Within MEAM (force field), bcc Li (+2.4% [001] uniaxial strain, lateral dimensions fixed) is found to have a strain energy per atom of 2.024 meV/atom and a tension-positive uniaxial stress of 0.782 GPa.
Ti$_2$TaW$_5$ (space group C2/m) (+1.5% (001) biaxial strain) was studied in EAM (force field), where its strain energy per atom equals 8.962 meV/atom and its mean in-plane stress σ$_∥$ (positive = tensile) equals 5.664 GPa.
chalcopyrite CuBSe$_2$ (+1.5% (001) biaxial strain) was studied in GGA-PBEsol, where its strain energy per atom equals 3.201 meV/atom and its mean in-plane stress σ$_∥$ (positive = tensile) equals 2.021 GPa.
Within rVV10, fluorite-type SrCl2 (space group Fm-3m) (-2.4% uniaxial strain along [110]) is found to have a strain energy per atom of 1.585 meV/atom and a tension-positive uniaxial stress of -0.734 GPa.
Ba2SrH3O3Br3 (space group R3) (+2% uniaxial strain along [11-20]) was studied in BEEF-vdW, where its strain energy per atom equals 0.831 meV/atom and its tension-positive uniaxial stress equals 0.641 GPa.
HfSn$_2$PtS$_8$ (space group C2/m) ((100) biaxial strain, ε$_∥$ = +3%, ε$_⊥$ = 0) was studied in PET-OMAD-S (machine-learned potential), where its strain energy per atom equals 9.957 meV/atom and its mean in-plane stress σ$_∥$ (positive = tensile) equals 2.249 GPa.
TiGeO$_4$ (space group I-4m2) ((110) biaxial strain, ε$_∥$ = -3.6%, ε$_⊥$ = 0) was studied in r²SCAN (remark: doubtful: two programs disagree under PBEsol), where its strain energy per atom equals 42.20 meV/atom.
Within GGA-PBEsol, Mg$_2$Ga$_3$AlO$_8$ (space group R3m) ((0001) biaxial strain, ε$_∥$ = -2.25%, ε$_⊥$ = 0) is found to have a strain energy per atom of 15.06 meV/atom and a mean in-plane stress σ$_∥$ (positive = tensile) of -11.12 GPa.
GaAlB$_2$N$_4$ (space group Pm) ((010) biaxial strain, ε$_∥$ = +3%, ε$_⊥$ = 0) was studied in LAK, where its strain energy per atom equals 30.37 meV/atom and its mean in-plane stress σ$_∥$ (positive = tensile) equals 19.28 GPa.
Sc2AlN3 (space group I4/mmm) (+1.5% uniaxial strain along [001]) was studied in SCAN, where its strain energy per atom equals 2.270 meV/atom and its tension-positive uniaxial stress equals 4.594 GPa.
Within GFN1-xTB (tight binding), 2H-SiC (under +6.75% shear between [11-20] and [1-100]) is found to have a strain energy per atom of 22.08 meV/atom and a stress in shear of 9.254 GPa.
MgIr$_3$ (space group Imm2) (-2.25% (001) biaxial strain) was studied in PET-OMat-S (machine-learned potential), where its strain energy per atom equals 23.32 meV/atom and its mean in-plane stress σ$_∥$ (positive = tensile) equals -11.53 GPa.
Mg$_2$Cd$_2$SSe$_3$ (space group P3m1) (+2% (11-20) biaxial strain) was studied in r²SCAN, where its strain energy per atom equals 5.073 meV/atom and its mean in-plane stress σ$_∥$ (positive = tensile) equals 1.546 GPa.
RbO$_2$Cl (space group Cmcm) (+1% (001) biaxial strain) was studied in LDA, where its strain energy per atom equals 0.341 meV/atom and its mean in-plane stress σ$_∥$ (positive = tensile) equals 0.464 GPa.
Within GFN1-xTB (tight binding), Be$_4$Se$_3$O (space group P-43m) (uniaxial strain ε = -2% along [110]) is found to have a strain energy per atom of 3.281 meV/atom and a tension-positive uniaxial stress of -3.662 GPa.
K$_3$AlP$_2$ (space group Ibam) ((001) biaxial strain, ε$_∥$ = +2.4%, ε$_⊥$ = 0) was studied in GGA-PBEsol, where its strain energy per atom equals 5.021 meV/atom and its mean in-plane stress σ$_∥$ (positive = tensile) equals 1.111 GPa.
wolframite-type GaTaO$_4$ (uniaxial strain ε = +0.5% along [100]) was studied in GGA-PBEsol, where its strain energy per atom equals 0.155 meV/atom and its tension-positive uniaxial stress equals 0.945 GPa.
Within LDA, villiaumite (NaF) (+1.5% (111) biaxial strain) is found to have a strain energy per atom of 1.465 meV/atom and a mean in-plane stress σ$_∥$ (positive = tensile) of 1.509 GPa.
Within r²SCAN+D3(BJ), chalcopyrite LiInTe$_2$ (+1.6% (110) biaxial strain) is found to have a strain energy per atom of 2.585 meV/atom and a mean in-plane stress σ$_∥$ (positive = tensile) of 0.794 GPa.
Within rVV10, delafossite ScCuO2 (space group R-3m) (-1.6% uniaxial strain along [1-100]) is found to have a strain energy per atom of 1.997 meV/atom and a tension-positive uniaxial stress of -2.781 GPa.
AlN (space group Fm-3m) (+0.8% uniaxial strain along [111]) was studied in LDA, where its strain energy per atom equals 0.986 meV/atom and its tension-positive uniaxial stress equals 5.547 GPa.
GaAl2BN4 (space group I-42m) (-1% biaxial strain in the (001) plane) was studied in GGA-PBEsol, where its strain energy per atom equals 2.192 meV/atom and its mean in-plane stress σ$_∥$ (positive = tensile) equals -3.690 GPa.
zincblende CdTe ((110) biaxial strain, ε$_∥$ = +2%, ε$_⊥$ = 0) was studied in GGA-PBEsol, where its strain energy per atom equals 7.668 meV/atom and its mean in-plane stress σ$_∥$ (positive = tensile) equals 1.723 GPa.
thortveitite-type In$_2$Ge$_2$O$_7$ (under +1.2% shear between [100] and [010]) was studied in SCAN+rVV10, where its strain energy per atom equals 0.100 meV/atom and its stress in shear equals 0.496 GPa.